First-principles data

DD-r²SCAN + one-dimensional multiphonon theory with HSE06 coupling predicts that a vacancy of O next to a vacancy of O in β-Ga2O3 (C2/m) (on the O site with 3 Ga neighbours at a mean 1.87 Å and the O site with 3 Ga neighbours at a mean 1.87 Å, net spin 1 μB at charge +1 and 0 μB at charge 0, in a metastable form at charge +1) (remark: one charge is never the lowest (negative U); other routes probably dominate; such values missed their lab check badly, and real capture can be far faster) has a direct multiphonon-emission cross section for conduction-band electron capture at 300 K, q = +1 of 1.1e-16 cm².
HISS predicts that a Si dangling bond (backed by two O and one Ge) near the interface of SiO2 on Ge(001) (1.1 Å into the amorphous SiO2 from interface 2, total charge 0, reaction: Si-H → bare Si + H in a nearby bond) (remark: one path at one site in one model; a route with other bond changes is lower; the same calculation in HSE06 missed its lab check) has a ΔE‡ (forward) of 3.83 eV and a back-reaction barrier, Eb,rev of 1.07 eV.